First-principles data

Task: estimate the DFT-r2SCAN result for interstitial H in non-crystalline In-W oxide of metal ratio In:W = 14:1 (H bound to a pair of In atoms at distances of 1.78 and 1.97 Å, q = -1, no O closer to H than the one at 2.28 Å) (remark: a learned potential made the glass; this method's wavenumbers just missed their lab check).
Answer: highest harmonic vibrational frequency of H 1607 cm-1 and Bader net charge on hydrogen -0.38 e

Q: What does DD-PBE0 on HSE06 geometries give for a nearest-neighbor S_{C}–Ga_{Si} pair in 4H-carborundum (4H polytype, charge 0, spin 1/2, on the hexagonal site of C and the hexagonal site of Si, about C1 symmetry, nucleus: Ga with 3 C at 1.94 to 1.95 Å and 1 S at 2.28 Å, part of the defect, 3.63 Å from the atom with the most spin) (remark: may not be the lowest state of this charge; the cell is far too small for this state; sensitive to the k-mesh; rough, as it's sensitive to the k-mesh; the isotropic part lacks core polarization)?
A: The Fermi contact term for ⁶⁹Ga is 4.58 MHz and the Ga-69 dipolar hyperfine constant A_dip (A∥ = A_iso + 2A_dip) is -0.16 MHz.

Q: What does DFT-r2SCAN give for an O atom (bonded to 4 In; 2.78 Å from the defect) at an O vacancy holding one H (charge +1; as H on metal; the missing O was bonded to 4 In; nearest metals In at 2.3 Å, In at 2.4 Å, In at 2.5 Å, In at 2.5 Å and In at 3.0 Å) in amorphous In2O3 (remark: not checked against measurements; a learned potential made the glass; without the cell's charged background, about 0.2 eV higher per unit of positive charge; with the core hole its sign may differ)?
A: The initial-state contribution to the O 1s binding energy shift from the average over O atoms in the defect-free film is 0.09 eV and the initial-state O 1s core-level binding energy shift relative to the same atom in the defect-free structure is 0.08 eV.

Task: estimate the rev-vdW-DF2 result for atomic H adsorbed on Si-terminated NiSi2(111) precovered with 5.2 H per nm² (1.15 nm² cell) (remark: this method missed its lab check on clean surfaces).
Answer: formation energy relative to H2(g) -0.23 eV and change in adsorption energy relative to the clean surface (positive = weaker binding) 0.05 eV

Q: What does r²SCAN+rVV10 give for the Co monomer on Mo(110) with a quarter of the first-layer atoms replaced by Bi (remark: a lower site may have been missed; functionals disagree on its spin; the added element's arrangement is assumed)?
A: The nearest-neighbour distance to Mo at the saddle point for the most facile hop is 2.38 Å, the adatom z coordinate at the saddle point of the easiest hop, with the clean surface's topmost atom at z = 0 is 1.35 Å, the atoms-in-molecules (AIM) charge at the saddle point of the minimum-barrier hop is 0.08 e and the absolute value of the Hirshfeld-projected spin moment on the adatom, easiest-hop TS is 2.05 μ_B.

Task: estimate the r²SCAN+rVV10 result for the band of the O-H stretch of weakly hydrogen-bonded OH bonded to three La (the higher in wavenumber of 2 such; 2 modes per cell) at the reacting site before the step O-H* + HfCl4 → O-HfCl3* + HCl on hydroxylated hexagonal La2O3(0001) at a coverage of 10.0 OH per nm² (A_cell = 1.2 nm²) (remark: not checked against measurements; one of several forms of this termination).
Answer: IR intensity per cell with the field normal to the surface 11 km/mol

Q: What does r²SCAN on HSE06 geometries give for W_{Ti} in rutile titania [P42/mnm, No. 136] (charge 0, spin 1, about Cs symmetry, nucleus: Ti with 6 O at 1.99 to 2.06 Å, with the most spin) (remark: hardly checked against measurements for such a metal; much of the isotropic part may be the PAW potential's error; the orbital term is left out, and may be large; in a test radical the isotropic part was over 25% off the all-electron value)?
A: The isotropic HFCC of titanium-47 is 5.11 MHz.

Task: estimate the DFT-r2SCAN result for Ti substituting for Ge at the Lomer dislocation in germanium (Ge) [Fd-3m, No. 227] (Burgers vector 1/2⟨110⟩, line along ⟨110⟩, glide plane (001), core structure: 5/7 ring, one defect per 16.1 Å of line) (remark: the crystal between the cell's cores is strongly sheared).
Answer: shortest bond length of Ti at the dislocation core in the 0 charge state 2.52 Å, Löwdin Q(Ti), core site, charge state 0 0.87 e, distance r from the core center, most stable site, charge state 0 4.8 Å and ΔV/V (Voronoi) of its most favorable site in the clean core (q = 0) 2.5 %